| formula | case | method | remark | stable charge state for EF from EV to EC in Si₀.₅Ge₀.₅ [e] |
|---|---|---|---|---|
| Ge dangling bond (backed by two Si and one Ge) with P in place of the Ge near the interface of SiO2 on relaxed Si0.5Ge0.5(001) | in the Si₀.₅Ge₀.₅, 0.9 Å away from interface 1 | hybrid DFT (HSE06) | one site in one model; shallow levels aren't counted | 0.00 |